Simulation summary

According to a mean-field microkinetic model on rev-vdW-DF2 (worse than guessing on published processes), thermal ALD of Mo5Si3 on Si-terminated Mo5Si3(110) from Mo(CO)6, then SiH3CH3 (doses: 10 Pa for 2 s then 100 Pa for 10 s, with 5 s purges) (remark: this model missed its lab check; growth from the precursor alone may be false; the model has no sink for the precursor's carbon, so any that stays limits growth; saturation is unsure, as dense layers rebuild the surface; no growth of Mo5Si3, with solid C favoured; that may be false, as this functional puts deposition too far uphill) has a net per-cycle Mo growth at 100 °C of 0.00 atoms/nm², a net per-cycle Si growth at 100 °C of 0.00 atoms/nm², a net per-cycle Mo growth at 200 °C of 0.00 atoms/nm², a net per-cycle Si growth at 200 °C of 0.00 atoms/nm², a net per-cycle Mo growth at 300 °C of 0.00 atoms/nm² and a net per-cycle Si growth at 300 °C of 0.00 atoms/nm².